Calculated properties

When a two-dimensional structure of monoclinic zirconium vanadium tin selenide ZrVSnSe₆ in No. 8 (2L) is calculated with rVV10, the density of states within about 0.2 eV of the Fermi level is 0.471 states/eV per atom and the largest spin moment on one atom is 1.151 μB.
We ran HSE06 on trigonal C1 Ge1 Si1 in No. 164 and found that its density of states within about 0.4 eV of the Fermi level is 0.045 states/eV per atom.